Calculated properties

underdense amorphous InGaZnO4 of density 5.24 g/cm³, O vacancy with one H 3.8 Å away (charge 0; as H on metal; the missing O was bonded to 1 In and 2 Zn; the metals nearest to the vacant site are Zn at 1.8 Å, In at 1.9 Å, Zn at 2.1 Å, Zn at 2.5 Å and Zn at 3.2 Å) by hybrid DFT (HSE06) (remark: not checked against measurements; a learned potential made the glass) => energy relative to the average of the two neighboring charge states (positive if this form is never stable) 0.93 eV